{"compound": "Th3AuC", "space_group": "Cmcm", "method": "r2SCAN meta-GGA", "C 2p orbital occupancy per atom": 3.0, "normalized first moment of the occupied C 2p projected density of states about EF [eV]": -2.40}
{"compound": "BaAu2In2", "space_group": "Pnma", "method": "r2SCAN meta-GGA", "Ba 5p orbital occupancy per atom": 6.0, "normalized first moment of the occupied Ba 5p projected density of states about EF [eV]": -13.80, "Au 5d orbital occupancy per atom": 9.7, "normalized first moment of the occupied Au 5d projected density of states about EF [eV]": -4.71, "In 5s orbital occupancy per atom": 1.4, "normalized first moment of the occupied In 5s projected density of states about EF [eV]": -5.35}
{"compound": "FeZn5", "space_group": "Cmmm", "method": "r2SCAN meta-GGA", "Fe 3d orbital occupancy per atom": 7.0, "normalized first moment of the occupied Fe 3d projected density of states about EF [eV]": -2.51, "Zn 3d orbital occupancy per atom": 10, "normalized first moment of the occupied Zn 3d projected density of states about EF [eV]": -7.90}
{"compound": "La3Ir2In3", "space_group": "C2/m", "method": "r2SCAN meta-GGA", "La 5d orbital occupancy per atom": 2.1, "normalized first moment of the occupied La 5d projected density of states about EF [eV]": -2.43, "La 4f orbital occupancy per atom": 0.2, "normalized first moment of the occupied La 4f projected density of states about EF [eV]": -1.78, "Ir 5d orbital occupancy per atom": 8.0, "normalized first moment of the occupied Ir 5d projected density of states about EF [eV]": -2.68}
{"compound": "CsGeBrF2", "space_group": "P21/m", "method": "r2SCAN+rVV10", "Cs 5p orbital occupancy per atom": 6.0, "DOS-weighted average of E − E_VBM over occupied Cs 5p states [eV]": -6.71, "Ge 4s orbital occupancy per atom": 1.6, "DOS-weighted average of E − E_VBM over occupied Ge 4s states [eV]": -4.61, "Ge 4p orbital occupancy per atom": 1.2, "DOS-weighted average of E − E_VBM over occupied Ge 4p states [eV]": -2.95}
{"compound": "LiSeH·H2O", "space_group": "C2/m", "method": "r2SCAN+rVV10", "O 2p orbital occupancy per atom": 5.0, "DOS-weighted average of E − E_VBM over occupied O 2p states [eV]": -5.37, "H 1s orbital occupancy per atom": 0.5, "DOS-weighted average of E − E_VBM over occupied H 1s states [eV]": -6.16, "Se 4p orbital occupancy per atom": 4.8, "DOS-weighted average of E − E_VBM over occupied Se 4p states [eV]": -1.21}
{"compound": "ordered Sr0.5Ca0.5SiP2", "space_group": "I-4", "method": "r2SCAN meta-GGA", "Si 3p orbital occupancy per atom": 2.5, "P 3p orbital occupancy per atom": 4.2, "DOS-weighted average of E − E_VBM over occupied P 3p states [eV]": -2.72}
{"compound": "Sr2Au7Sn", "space_group": "P-4m2", "method": "r2SCAN meta-GGA", "Au 5d orbital occupancy per atom": 9.8, "normalized first moment of the occupied Au 5d projected density of states about EF [eV]": -4.42, "Sn 5s orbital occupancy per atom": 1.7, "normalized first moment of the occupied Sn 5s projected density of states about EF [eV]": -7.18, "Sn 5p orbital occupancy per atom": 3.0, "normalized first moment of the occupied Sn 5p projected density of states about EF [eV]": -3.30}
{"compound": "Ba3PtAl10O20", "space_group": "C2/m", "method": "r2SCAN meta-GGA", "O 2p orbital occupancy per atom": 5.2, "DOS-weighted average of E − E_VBM over occupied O 2p states [eV]": -3.32}
{"compound": "Ag4Au3In", "space_group": "Immm", "method": "r2SCAN meta-GGA", "In 5p orbital occupancy per atom": 2.4, "normalized first moment of the occupied In 5p projected density of states about EF [eV]": -4.10}
{"compound": "NaUVO6", "space_group": "P21/c", "method": "r2SCAN meta-GGA", "O 2p orbital occupancy per atom": 4.6, "DOS-weighted average of E − E_VBM over occupied O 2p states [eV]": -2.35}
{"compound": "Bi2MgTiO6", "space_group": "P1", "method": "r2SCAN meta-GGA", "Bi 6s orbital occupancy per atom": 1.7, "DOS-weighted average of E − E_VBM over occupied Bi 6s states [eV]": -8.18, "Bi 6p orbital occupancy per atom": 1.4, "DOS-weighted average of E − E_VBM over occupied Bi 6p states [eV]": -3.39, "Ti 3d orbital occupancy per atom": 2.0, "DOS-weighted average of E − E_VBM over occupied Ti 3d states [eV]": -3.03}
{"compound": "La4Pd12Cu", "space_group": "Im-3m", "method": "r2SCAN meta-GGA", "Cu 3d orbital occupancy per atom": 9.7, "normalized first moment of the occupied Cu 3d projected density of states about EF [eV]": -2.49}
{"compound": "La2NiAg", "space_group": "P4/mmm", "method": "r2SCAN meta-GGA", "La 5d orbital occupancy per atom": 2.3, "normalized first moment of the occupied La 5d projected density of states about EF [eV]": -1.92, "La 4f orbital occupancy per atom": 0.2, "normalized first moment of the occupied La 4f projected density of states about EF [eV]": -1.45, "Ni 3d orbital occupancy per atom": 8.8, "normalized first moment of the occupied Ni 3d projected density of states about EF [eV]": -1.78}
{"compound": "VCo4Ga5", "space_group": "P4/mmm", "method": "r2SCAN meta-GGA", "V 3d orbital occupancy per atom": 4.0, "normalized first moment of the occupied V 3d projected density of states about EF [eV]": -1.74, "Co 3d orbital occupancy per atom": 8.0, "normalized first moment of the occupied Co 3d projected density of states about EF [eV]": -1.96, "Ga 4s orbital occupancy per atom": 1.0, "normalized first moment of the occupied Ga 4s projected density of states about EF [eV]": -7.79}
{"compound": "ScCr6Ge6", "space_group": "Amm2", "method": "r2SCAN meta-GGA", "Sc 3d orbital occupancy per atom": 1.9, "normalized first moment of the occupied Sc 3d projected density of states about EF [eV]": -2.33, "Cr 3d orbital occupancy per atom": 5.1, "normalized first moment of the occupied Cr 3d projected density of states about EF [eV]": -2.38, "Ge 4s orbital occupancy per atom": 1.4, "normalized first moment of the occupied Ge 4s projected density of states about EF [eV]": -9.08}
{"compound": "Sc12Ni6Si", "space_group": "Im-3", "method": "r2SCAN meta-GGA", "Sc 3d orbital occupancy per atom": 1.9, "normalized first moment of the occupied Sc 3d projected density of states about EF [eV]": -1.50, "Ni 3d orbital occupancy per atom": 8.9, "normalized first moment of the occupied Ni 3d projected density of states about EF [eV]": -2.21, "Si 3p orbital occupancy per atom": 3.6, "normalized first moment of the occupied Si 3p projected density of states about EF [eV]": -2.42}
{"compound": "CaCuSi", "space_group": "P-6m2", "method": "r2SCAN meta-GGA", "Cu 3d orbital occupancy per atom": 9.7, "normalized first moment of the occupied Cu 3d projected density of states about EF [eV]": -3.34, "Si 3p orbital occupancy per atom": 3.8, "normalized first moment of the occupied Si 3p projected density of states about EF [eV]": -2.12}
{"compound": "LaScNi2Ga2", "space_group": "P-3m1", "method": "r2SCAN meta-GGA", "La 5d orbital occupancy per atom": 2.1, "normalized first moment of the occupied La 5d projected density of states about EF [eV]": -2.05, "La 4f orbital occupancy per atom": 0.2, "normalized first moment of the occupied La 4f projected density of states about EF [eV]": -1.22, "Sc 3d orbital occupancy per atom": 1.9, "normalized first moment of the occupied Sc 3d projected density of states about EF [eV]": -2.13}
{"compound": "Cs2RbNpBr6", "space_group": "P21/c", "method": "r2SCAN+U", "Cs 5p orbital occupancy per atom": 6.0, "DOS-weighted average of E − E_VBM over occupied Cs 5p states [eV]": -7.95, "Rb 4p orbital occupancy per atom": 6.0, "DOS-weighted average of E − E_VBM over occupied Rb 4p states [eV]": -10.47, "Np 6d orbital occupancy per atom": 1.7, "Np 5f orbital occupancy per atom": 4.2}
{"compound": "Cs2TlSbF6", "space_group": "R3", "method": "r2SCAN meta-GGA", "Cs 5p orbital occupancy per atom": 5.9, "DOS-weighted average of E − E_VBM over occupied Cs 5p states [eV]": -7.05, "Tl 6s orbital occupancy per atom": 1.8, "DOS-weighted average of E − E_VBM over occupied Tl 6s states [eV]": -2.89, "Tl 6p orbital occupancy per atom": 0.5, "DOS-weighted average of E − E_VBM over occupied Tl 6p states [eV]": -3.53}
{"compound": "Cs2LiSbCl6", "space_group": "Fm-3m", "method": "r2SCAN+rVV10", "Cs 5p orbital occupancy per atom": 6.0, "DOS-weighted average of E − E_VBM over occupied Cs 5p states [eV]": -6.94, "Sb 5s orbital occupancy per atom": 2.0, "DOS-weighted average of E − E_VBM over occupied Sb 5s states [eV]": -7.08, "Sb 5p orbital occupancy per atom": 1.9, "Cl 3p orbital occupancy per atom": 5.6}
{"compound": "FrAm(SeO4)2", "space_group": "P-1", "method": "r2SCAN meta-GGA", "Am 6d orbital occupancy per atom": 1.1, "DOS-weighted average of E − E_VBM over occupied Am 6d states [eV]": -5.14, "Am 5f orbital occupancy per atom": 6.2, "DOS-weighted average of E − E_VBM over occupied Am 5f states [eV]": -0.61, "Se 4p orbital occupancy per atom": 1.4, "DOS-weighted average of E − E_VBM over occupied Se 4p states [eV]": -7.12}
{"compound": "Ag2HgSnSe2S2", "space_group": "C2", "method": "r2SCAN+rVV10", "Ag 4d orbital occupancy per atom": 9.8, "DOS-weighted average of E − E_VBM over occupied Ag 4d states [eV]": -3.30, "Hg 5d orbital occupancy per atom": 10, "DOS-weighted average of E − E_VBM over occupied Hg 5d states [eV]": -6.82, "Sn 5s orbital occupancy per atom": 1.2, "DOS-weighted average of E − E_VBM over occupied Sn 5s states [eV]": -8.65}
{"compound": "Hf2TiNiPd3As4", "space_group": "Pm", "method": "r2SCAN meta-GGA", "Hf 5d orbital occupancy per atom": 3.0, "normalized first moment of the occupied Hf 5d projected density of states about EF [eV]": -3.27, "Ti 3d orbital occupancy per atom": 2.9, "normalized first moment of the occupied Ti 3d projected density of states about EF [eV]": -2.25, "Ni 3d orbital occupancy per atom": 8.9, "normalized first moment of the occupied Ni 3d projected density of states about EF [eV]": -2.11}
{"compound": "ScPd2Al", "space_group": "P63/mmc", "method": "r2SCAN meta-GGA", "Sc 3d orbital occupancy per atom": 1.7, "normalized first moment of the occupied Sc 3d projected density of states about EF [eV]": -2.23, "Pd 4d orbital occupancy per atom": 9.3, "normalized first moment of the occupied Pd 4d projected density of states about EF [eV]": -3.64, "Al 3p orbital occupancy per atom": 2.2, "normalized first moment of the occupied Al 3p projected density of states about EF [eV]": -3.11}
{"compound": "Pt3Bi5Te", "space_group": "P2/m", "method": "r2SCAN+rVV10", "Pt 5d orbital occupancy per atom": 9.0, "normalized first moment of the occupied Pt 5d projected density of states about EF [eV]": -3.77, "Bi 6s orbital occupancy per atom": 1.8, "normalized first moment of the occupied Bi 6s projected density of states about EF [eV]": -11.19, "Bi 6p orbital occupancy per atom": 3.1, "normalized first moment of the occupied Bi 6p projected density of states about EF [eV]": -3.29}
{"compound": "BiAlTaO6", "space_group": "P312", "method": "r2SCAN meta-GGA", "Bi 6s orbital occupancy per atom": 1.5, "normalized first moment of the occupied Bi 6s projected density of states about EF [eV]": -8.72, "Bi 6p orbital occupancy per atom": 1.1, "normalized first moment of the occupied Bi 6p projected density of states about EF [eV]": -4.80, "Al 3p orbital occupancy per atom": 0.6, "normalized first moment of the occupied Al 3p projected density of states about EF [eV]": -4.53}
{"compound": "C8H2Ni2O6", "space_group": "R3m", "method": "r2SCAN+rVV10", "O 2p orbital occupancy per atom": 4.8, "DOS-weighted average of E − E_VBM over occupied O 2p states [eV]": -4.52}
{"compound": "Y8P3NTe4", "space_group": "R-3m", "method": "r2SCAN meta-GGA", "Te 5s orbital occupancy per atom": 1.6, "normalized first moment of the occupied Te 5s projected density of states about EF [eV]": -12.18, "Te 5p orbital occupancy per atom": 4.6, "normalized first moment of the occupied Te 5p projected density of states about EF [eV]": -3.75}
{"compound": "NiPd14Au", "space_group": "Amm2", "method": "r2SCAN meta-GGA", "Ni 3d orbital occupancy per atom": 8.6, "normalized first moment of the occupied Ni 3d projected density of states about EF [eV]": -2.44, "Pd 4d orbital occupancy per atom": 9.3, "normalized first moment of the occupied Pd 4d projected density of states about EF [eV]": -2.55, "Au 5d orbital occupancy per atom": 9.7, "normalized first moment of the occupied Au 5d projected density of states about EF [eV]": -4.30}
{"compound": "ordered CuTe0.25S0.75", "space_group": "Pmn21", "method": "r2SCAN meta-GGA", "Cu 3d orbital occupancy per atom": 9.6, "normalized first moment of the occupied Cu 3d projected density of states about EF [eV]": -2.71, "Te 5s orbital occupancy per atom": 1.8, "normalized first moment of the occupied Te 5s projected density of states about EF [eV]": -11.37, "Te 5p orbital occupancy per atom": 4.4, "normalized first moment of the occupied Te 5p projected density of states about EF [eV]": -2.77}